Benchmark for Na3AlF6 (Fm-3m)

### Density
| source | value | notes |
|---|---|---|
| r2SCAN+rVV10 | 2.91 g/cm³ | calculated |
| r2SCAN meta-GGA | 2.86 g/cm³ | calculated |
| r2SCAN0 | 2.92 g/cm³ | calculated |
| lab | 2.77 g/cm³ | cubic, high-temperature cubic form, X-ray |